* orthorhombic PbB4O7 [Pmn21], electron trapped by its own lattice distortion: r2SCAN (remark: no self-trapped carrier was found) polaron binding energy 0.00 eV
* CrO3 [Ama2], P on Cr's site: r²SCAN+rVV10 with HSE06 band edges ZPL energy for hole capture by the -1 charge state 2.28 eV, reorganisation energy λ for hole capture by a centre of charge -1 0.74 eV, mean phonon energy ħω for hole capture at q = -1 76 meV, classical energy barrier for hole capture by multiphonon emission at charge -1 0.79 eV, PL peak position for radiative hole capture by the -1 charge state 1.53 eV, emission bandwidth at room temperature for hole capture by a center of charge -1 0.59 eV
* brannerite-type ZnV2O6, vanadium-on-Zn antisite defect, growth conditions giving the lowest defect formation energy: r²SCAN with HSE06 band edges formation energy with the Fermi level at midgap -0.17 eV
* Mg3Al2Si3O12 [Ia-3d], Li on Mg's site: r²SCAN with HSE06 band edges (remark: further charges may be stable) transition level ε(0/-) measured from the VBM 1.65 eV, transition level ε(0/-) measured down from the CBM 5.40 eV
* Y2In [P63/mmc], (0001) surface, ending in Y over Y2In2: r2SCAN average surface stress (fxx + fyy)/2 (positive in tension) 0.9 N/m
* monoclinic Bi3InSn2Se8 [C2/m], Mg substituting for In: r²SCAN+rVV10 with HSE06 band edges transition level ε(0/-) measured from the VBM 0.00 eV, transition level ε(0/-) measured down from the CBM 0.65 eV
* orthorhombic Ag2HgSiS4(010) surface [Pmn21], Ag2S2 termination above SiS: r2SCAN γ_surf 0.2 J/m2
* MnPd5 [P-62m], (10-11) surface, ending in Pd over Pd, Pd, Pd and Pd: r2SCAN workfunction 4.8 eV
* Hf3GeO8 [I-42m], O vacancy, site 8i at 0.21 0.21 0.41: r²SCAN with HSE06 band edges emission bandwidth at room temperature for hole capture by a center of charge +1 0.86 eV
* NiAs-type PtBi [P63/mmc], dilute Si solute: r2SCAN (remark: it replaces Bi) solution energy referenced to the solute chemical potential at saturation 1.32 eV, misfit volume ΔV -12.7 Å³ per solute atom
* hexagonal Rb2S2 [P-62m], Rb vacancy, Wyckoff position 3g (0.64, 0, 0.5), chemical potential limit giving the lowest defect formation energy: r²SCAN+rVV10 with HSE06 band edges (remark: further charges may be stable) formation energy (charge 0, Fermi level at VBM) 0.68 eV, formation energy (charge -1, Fermi level at VBM) 2.10 eV
* orthorhombic BeGeAsP(001) surface [I212121], a half-occupied layer of As termination above BeGe: r2SCAN unoccupied surface-state position below the conduction band edge 0.59 eV, average surface stress (fxx + fyy)/2 (positive in tension) 1.1 N/m
* rhombohedral PdTe [R-3m]: r²SCAN+rVV10 calculated band gap including spin-orbit coupling 0.00 eV; vs experiment: PdTe (NiAs type, P63/mmc): band gap 0 eV (a metal, no gap)
* Sr2MgRhO6 [I4/m], (001) surface, ending in Sr2O2 over MgRhO4 and, on the other side, ending in MgRhO4 over Sr2O2: r2SCAN averaged surface energy E_surf 1.22 J/m2, average isotropic surface stress (positive = tensile) 1.4 N/m
* orthorhombic Fe2TiO5(001) surface [Cmcm], Fe termination above O: r²SCAN+U local moment on the iron atoms nearest the surface 3.69 μB
* SrAg2Al3 [P6/mmm], (10-11) surface, ending in SrAl2 over Ag: r2SCAN workfunction 3.4 eV
* triclinic PrMoO4Br(001) surface [P-1], Br termination above O, from the bulk band edges: HSE06 (remark: 4f levels left out) E_vac − E_VBM 8.1 eV
* AgAlSeS [Cc], S vacancy, in the growth that favours it most: r²SCAN with HSE06 band edges formation energy with the Fermi level at midgap 2.00 eV
* tetragonal Ti3As(001) surface [P42/n], As (out of TiAs) termination above Ti (out of TiAs) and Ti: r2SCAN γ_surf 1.9 J/m2
* Ag2GaBSe4 [I-4], (110) surface, ending in Se over AgB, from the bulk band edges: r2SCAN E_vac − E_VBM 5.7 eV
* YAgSe2 [P212121], (001) surface, ending in Se over YAg, Se and Se, from the bulk band edges: r2SCAN E_vac − E_VBM 5.9 eV
* cubic TiSiO4(100) surface [F-43m], a half-occupied layer of O termination above Si, from the bulk band edges: HSE06 electron affinity χ 3.1 eV
* orthorhombic Sr2Cu3O5 [Cmmm], neutral Sr vacancy, at the Sr-rich extreme: r2SCAN formation energy before geometry optimization 8.48 eV, change in net magnetic moment 0.0 μB
* trigonal ordered Ge0.75Si0.25O2 [P3221], interstitial H: DD-RSH-CAM transition level ε(+/-) measured from the VBM 6.71 eV, transition level ε(+/-) measured down from the CBM 2.37 eV
* Li2PtSb [F-43m], (100) surface, ending in half a plane of LiSb over LiPt: r2SCAN average surface stress (fxx + fyy)/2 (positive in tension) 0.9 N/m
* clinoenstatite-type MgGeO3, interstitial H, growth conditions giving the lowest defect formation energy: r²SCAN with HSE06 band edges formation energy (charge +1, Fermi level at VBM) -2.07 eV, formation energy (charge -1, Fermi level at VBM) 5.91 eV
* cubic CuCo2S4(111) surface [Fd-3m], Co termination above Cu and, on the other side, Cu termination above 3 S: r2SCAN averaged surface energy E_surf 1.15 J/m2, average isotropic surface stress (positive = tensile) 0.1 N/m
* β-Ga2O3, vacancy-mediated Hf diffusion on the Ga sublattice, -2 charge state: r2SCAN (remark: r2SCAN's barrier changed by -0.35 eV from the smaller supercell to the larger, so it may not be converged in the cell's size; this method missed its lab check) E_mig for diffusion along [0 1 0] 2.43 eV
* BiAlSe3 [Ama2]: HSE06 calculated monolayer band gap 2.47 eV
* SrCaZnP2 [Cmc21], Ca vacancy: HSE06 (remark: further charges may be stable) transition level ε(2+/-) measured from the VBM 0.05 eV, transition level ε(2+/-) measured down from the CBM 0.96 eV, transition level ε(-/2-) measured from the VBM 0.09 eV, transition level ε(-/2-) measured down from the CBM 0.92 eV
* K4Ru2OCl10 [I4/mmm], F on O's site: r²SCAN+rVV10 with HSE06 band edges transition level ε(+/0) measured from the VBM 1.18 eV, transition level ε(+/0) measured down from the CBM 0.38 eV
* Ba3FeN3 [P63/m], (10-11) surface, ending in Ba over Ba and N: r2SCAN surface relaxation Δz of the outer Ba atoms (relative to the slab center, outward positive) -0.13 Å